Computed values

NiSi(010) (clean surface, Pnma indexing, b = shortest axis), surface Ni atom (bonded to 4 Si, and to Cl of the adsorbate; 0.2 Å above the adsorbate-free surface's top heavy atom) beside reacted WCl6 (split into Cl4W (on Ni and Si) and 2 × Cl (on Si)), surface concentration Γ = 0.89 nm⁻²; RPBE ΔSCF on r²SCAN+rVV10 geometries (remark: its lab check passed, but had no case like this; the thin slab distorts; the surface is metastable, as it has a lower form; other products may be lower); core-level Ni 2p3/2 binding-energy shift (relative to the substrate's own line) -0.82 eV